Simulation summary

[rev-vdW-DF2] gaseous V(C12H18N)2 (C12H18N has SMILES c1c[cH-]c(CCN2CCCCC2)c1), from the crystalline phase in P21/c with Z_prim = 2: dipole moment = 0.86 D, mean V-C bond length = 2.264 Å
[ωB97M-V without VV10//ωB97X-D3(BJ)] gaseous ScEt2(OH), name: diethyl(hydroxo)scandium: dipole moment = 1.67 D
[rev-vdW-DF2] gaseous Cr(py)(CO)3, from the crystalline phase in P21/c with Z_prim = 4: dipole moment = 5.26 D, lowest harmonic wavenumber = 27 cm-1, mean Cr-C bond length = 2.057 Å, mean Cr-N bond length = 2.199 Å
[rev-vdW-DF2] gaseous Fe(C5F5)(C5H5) (C5F5 has SMILES Fc1c(F)c(F)[c-](F)c1F), from the crystalline phase in P21/m with Z_prim = 2: dipole moment = 2.07 D, lowest harmonic wavenumber = 32 cm-1, mean Fe-C bond length = 2.023 Å
[ωB97X-D3(BJ)] gaseous Hf(CH3S)Cl3: dipole moment = 2.12 D
[rev-vdW-DF2] gaseous Sm(hfac)3(C3H4N2)2 (C3H4N2 has SMILES c1cn[nH]c1), from the crystalline phase in P21/c with Z_prim = 4: dipole moment = 3.57 D, mean Sm-O bond length = 2.397 Å, mean Sm-N bond length = 2.541 Å
[ωB97X-D3(BJ)] gaseous Al(PH2)F2: dipole moment = 1.62 D
[ωB97X-D3(BJ)] gaseous SiI2(NH2)2: dipole moment = 2.34 D
[ωB97X-D3(BJ)] gaseous Pt(CH2CHCH2)I: dipole moment = 5.32 D
[ωB97X-D3(BJ)] gaseous Ta(GeH2Cl)Cl4: dipole moment = 2.29 D
[ωB97X-D3(BJ)] gaseous Al(CH3CH(CH3)O)(OH)2: dipole moment = 0.33 D
[ωB97X-D3(BJ)] gaseous Co(tmeda)(C2H5)Cl, tmeda: tetramethylethylenediamine: dipole moment = 8.07 D
[rev-vdW-DF2] gaseous TiC11F3H17, the monomer of Ti2(C11H17)2F6 (C11H17 has SMILES CCc1c(C)c(C)[c-](C)c1C), from the crystalline phase in P21/c with Z_prim = 8: dipole moment = 4.66 D
[rev-vdW-DF2] gaseous GaC13H27O2, the monomer of Ga2(C5H9O2)2(C4H9)4 (C5H9O2 has SMILES [O-]CC1CCCO1, C4H9 has SMILES [CH2-]C(C)C), from the crystal with space group P-1, 1 formula unit per primitive cell, hypothetical packing copied from the Al analogue: dipole moment = 4.41 D, lowest harmonic wavenumber = 28 cm-1
[ωB97M-V without VV10//ωB97X-D3(BJ)] gaseous MoCl5(hmds), name: (bis(trimethylsilyl)amido)pentachloromolybdenum: dipole moment = 7.14 D
[rev-vdW-DF2] gaseous Co(C19H29Si) (C19H29Si has SMILES CC1=C(C)C(C[Si]([c-]2cccc2)(C(C)C)C(C)C)=C1C), from the crystalline phase in P21/c with Z_prim = 4: dipole moment = 1.16 D, mean Co-C bond length = 2.011 Å
[rev-vdW-DF2] gaseous GaC15H34NO, the monomer of Ga2(C7H16NO)2(tBu)4 (C7H16NO has SMILES CC(C)(C)NCCC[O-]), from the crystal structure (C2/c, Z = 4, primitive cell), disordered in reality, modelled as ordered: dipole moment = 5.50 D
[rev-vdW-DF2] gaseous Pb2(hmds)2(OiPr)2, from the crystal with space group P-1, 1 formula unit per primitive cell: dipole moment = 0.43 D, lowest harmonic wavenumber = 15 cm-1, mean Pb-N bond length = 2.260 Å, mean Pb-O bond length = 2.323 Å
[ωB97X-D3(BJ)] gaseous Mo(SiF2I)I3: dipole moment = 3.05 D
[ωB97M-V without VV10//ωB97X-D3(BJ)] gaseous LaCp2Br, name: bromobis(cyclopentadienyl)lanthanum: dipole moment = 3.81 D